{"formula": "Sn2Li2Se3(2 0 -1) surface", "sg": "C2/m, no. 12", "xc": "r2SCAN+rVV10", "ionization potential [eV]": 3.63}
{"formula": "Bi4In4CdS(11-20) surface", "sg": "R3m, no. 160", "xc": "r2SCAN+rVV10", "ionization potential [eV]": 4.51}